DFT results

Formula	Symmetry	Case	Theory	Remark	Result
ordered NiGe0.5Si0.5	Pmn21, orthorhombic	-	DFT (PBE)	-	electronic DOS in a window of about ±0.2 eV centered on the Fermi energy 0.289 states/eV per atom
L12 ZrIr3	Pm-3m, cubic	(111)-oriented surface, 9.2 Å thick	DFT-LDA	-	electronic DOS in a window of about ±0.2 eV centered on the Fermi energy 1.054 states/eV per atom
LaPt2GeSi	P4/nmm, tetragonal	-	DFT (PBE)	-	electronic DOS in a window of about ±0.2 eV centered on the Fermi energy 0.554 states/eV per atom
beta′-MgAg	-	(110)-oriented surface, 9.3 Å thick	DFT (PBEsol)	-	electronic DOS in a window of about ±0.2 eV centered on the Fermi energy 0.319 states/eV per atom
Ti2CN	R-3m, rhombohedral	(11-20)-oriented surface, 6.0 Å thick	DFT (PBEsol)	-	electronic DOS in a window of about ±0.2 eV centered on the Fermi energy 0.555 states/eV per atom
W4Re	C2/m, monoclinic	(100)-oriented surface, 19.4 Å thick	DFT (PBE)	-	electronic DOS in a window of about ±0.2 eV centered on the Fermi energy 0.770 states/eV per atom
AuZr2	I4/mmm, tetragonal	(001)-oriented surface, 5.7 Å thick	DFT-LDA	-	electronic DOS in a window of about ±0.2 eV centered on the Fermi energy 1.786 states/eV per atom
Au2In3Sn	R3m	(11-20) surface, 7.0 Å film	DFT (PBEsol)	doubtful	electronic DOS in a window of about ±0.2 eV centered on the Fermi energy 0.477 states/eV per atom
PdPtF6	R-3, rhombohedral	-	r2SCAN meta-GGA	-	electronic DOS in a window of about ±0.2 eV centered on the Fermi energy 1.060 states/eV per atom
HfNi	-	thin film exposing the (001) face, thickness: approx. 8 Å	DFT (PBEsol)	-	electronic DOS in a window of about ±0.2 eV centered on the Fermi energy 0.846 states/eV per atom
TiGeSi	C2/c, monoclinic	(110)-oriented surface, 7.6 Å thick	r2SCAN meta-GGA	-	electronic DOS in a window of about ±0.2 eV centered on the Fermi energy 0.550 states/eV per atom
CaN2	I4/mmm, tetragonal	(100)-oriented surface, 7.1 Å thick	DFT (PBEsol)	-	electronic DOS in a window of about ±0.2 eV centered on the Fermi energy 0.463 states/eV per atom
Fe2CoPt	Immm	(010) surface, 6.4 Å film	DFT (PBE)	-	electronic DOS in a window of about ±0.2 eV centered on the Fermi energy 1.043 states/eV per atom; spin polarization near the Fermi level -71.43 %; largest atomic spin magnetic moment 2.931 μB
Ag	-	(111) film, about 12 Å thick, with Cu for the outermost Ag	r2SCAN meta-GGA	-	electronic DOS in a window of about ±0.2 eV centered on the Fermi energy 0.300 states/eV per atom
MnSiSb2	P3m1, trigonal	-	DFT-LDA	-	electronic DOS in a window of about ±0.2 eV centered on the Fermi energy 0.453 states/eV per atom; average Fermi velocity 4.373 10⁵ m/s; spin polarization near the Fermi level -30.41 %; largest atomic spin magnetic moment 3.988 μB
β-FeB	-	(001)-oriented surface, 4.0 Å thick	r2SCAN meta-GGA	-	electronic DOS in a window of about ±0.2 eV centered on the Fermi energy 0.319 states/eV per atom; spin polarization near the Fermi level -25.70 %; largest atomic spin magnetic moment 2.602 μB